Simulation summary

| Formula | Symmetry | Case | Functional | Remark | ⁹¹Zr isotropic hyperfine coupling constant [MHz] |
|---|---|---|---|---|---|
| baddeleyite (ZrO$_{2}$) | - | F-for-O substitution next to a F-for-O substitution, charge +1, spin 1/2, on the O site with 3 Zr at a mean 2.09 Å and the O site with 3 Zr at a mean 2.09 Å, about C1 symmetry, nucleus: Zr with 7 O at 2.07 to 2.27 Å, 3.28 Å from the atom with the most spin | PBEsol on HSE06 geometries | hardly checked against measurements for such a metal; much of the isotropic part may be the PAW potential's error; the isotropic part is numerically unsure by about 3 MHz; the orbital term is left out, and may be large; the isotropic part lacks core polarization | 16.3 |
| HfZrO$_{4}$ | Pc, No. 7 | Al-for-Zr substitution next to H at an interstitial site, polar orthorhombic phase, Hf and Zr in alternate (001) planes, charge -1, spin 1/2, about C1 symmetry, nucleus: Zr with 7 O at 2.06 to 2.28 Å, 3.47 Å from the atom with the most spin | DD-PBE0 on HSE06 geometries | hardly checked against measurements for such a metal; this charge is never the stable one; much of the isotropic part may be the PAW potential's error; the isotropic part is numerically unsure by about 3 MHz; the orbital term is left out, and may be large; the isotropic part lacks core polarization | 12.6 |